First-principles data

When the initial uptake of tricarbonyl(2,3-dimethylbutadiene)ruthenium with no inhibitor on adsorbate-free Ru(0001) paired with hydroxylated monoclinic-phase ZrO2(-111) bearing 4.5 bridging OH per square nanometre (precursor pressure of 10 Pa) is calculated with transition-state theory on optB88-vdW//r²SCAN+rVV10 (no better than guessing on published processes) (remark: r2SCAN+rVV10 missed its lab check on sticking probabilities; first steps on ideal surfaces, not a film's selectivity; the limits are for a further step that takes 1 s or no time; this approach missed its lab check on selectivity; uptake on Ru(0001) may be too high), the lower limit of log10 of the uptake rate on Ru(0001) over that on ZrO2 (150 °C) is 8.0, the lower limit of log10 of the uptake rate on Ru(0001) over that on ZrO2 (250 °C) is 7.9, the lower limit of log10 of the uptake rate on Ru(0001) over that on ZrO2 (350 °C) is 7.7, the upper limit of log10 of the uptake rate on Ru(0001) over that on ZrO2 (150 °C) is 11.6, the upper limit of log10 of the uptake rate on Ru(0001) over that on ZrO2 (250 °C) is 10.5 and the upper limit of log10 of the uptake rate on Ru(0001) over that on ZrO2 (350 °C) is 9.8.